Simulation summary

- magnesium indium telluride (#82), (001)-oriented surface: r2SCAN meta-GGA surface energy 0.47 J/m²
- D022 tantalum trialuminide, (001)-oriented surface: r2SCAN meta-GGA surface energy 2.22 J/m²
- Sr3Sn5 (Cmcm), (111) surface: r2SCAN meta-GGA surface energy 0.50 J/m²
- La₄Zn₃Bi₈ (#121), (101)-oriented surface: r2SCAN+rVV10 surface energy 0.72 J/m²